1. ZnIn2Te4 (zinc indium telluride) (space group I-4): r2SCAN with spin-orbit coupling split-off energy of the valence edge in r2SCAN 0.805 eV, spin splitting at the valence edge in r2SCAN 1 meV, Rashba coefficient of the valence edge in r2SCAN 0.18 eV Å, spin splitting at the conduction edge in r2SCAN 2 meV, Rashba coefficient of the conduction edge in r2SCAN 0.25 eV Å
2. half-Heusler ZrPdSn: r2SCAN with spin-orbit coupling split-off energy of the valence edge in r2SCAN 0.120 eV, spin splitting at the valence edge in r2SCAN 2 meV, spin splitting at the conduction edge in r2SCAN 4 meV, Rashba coefficient of the conduction edge in r2SCAN 0.20 eV Å, share of the conduction edge's spins on one axis in r2SCAN 50 %
3. Rb4CuAlTe4 (space group I222): r2SCAN with spin-orbit coupling split-off energy of the valence edge in r2SCAN 0.284 eV, spin splitting at the valence edge in r2SCAN 3 meV, Rashba coefficient of the valence edge in r2SCAN 0.03 eV Å, spin splitting at the conduction edge in r2SCAN 0.000 meV, Rashba coefficient of the conduction edge in r2SCAN 0.01 eV Å
4. half-Heusler TiPdSn (space group F-43m): r2SCAN with spin-orbit coupling split-off energy of the valence edge in r2SCAN 0.097 eV, spin splitting at the valence edge in r2SCAN 0.000 meV, spin splitting at the conduction edge in r2SCAN 6 meV, Rashba coefficient of the conduction edge in r2SCAN 0.19 eV Å, share of the conduction edge's spins on one axis in r2SCAN 50 %
5. 1T-TiS2 (space group P-3m1): r2SCAN with spin-orbit coupling split-off energy of the valence edge in r2SCAN 0.110 eV, spin splitting at the valence edge in r2SCAN 0.000 meV, Rashba coefficient of the valence edge in r2SCAN 0.00 eV Å, spin splitting at the conduction edge in r2SCAN 0.000 meV, Rashba coefficient of the conduction edge in r2SCAN 0.00 eV Å
6. InAlP2 (space group I-42d): r2SCAN with spin-orbit coupling split-off energy of the valence edge in r2SCAN 0.078 eV, spin splitting at the valence edge in r2SCAN 0.000 meV, Rashba coefficient of the valence edge in r2SCAN 0.02 eV Å, spin splitting at the conduction edge in r2SCAN 1 meV, Rashba coefficient of the conduction edge in r2SCAN 0.11 eV Å
7. K2NiCl6 (space group Fm-3m): r2SCAN with spin-orbit coupling split-off energy of the valence edge in r2SCAN 0.070 eV, spin splitting at the valence edge in r2SCAN 0.000 meV, Rashba coefficient of the valence edge in r2SCAN 0.00 eV Å, spin splitting at the conduction edge in r2SCAN 0.000 meV, Rashba coefficient of the conduction edge in r2SCAN 0.00 eV Å